MgZn4S5(10-10) surface (P3m1), terminated by Mg2Zn3S5 over Zn5S5, from the bulk band edges | hybrid DFT (HSE06) | ionization potential: 6.52 eV
alpha-ThP2O7(210) surface, terminated by a half-occupied layer of ThO over O, from the bulk band edges | DFT (r2SCAN) | ionization potential: 7.79 eV